First-principles data

With LAK, we obtain for rhombohedral V2MoP3 [#155] (remark: doubtful: it includes the strain energy of another functional's geometry) an E_mix (ref. MoP and VP, both P-6m2) of -7.112 meV/atom.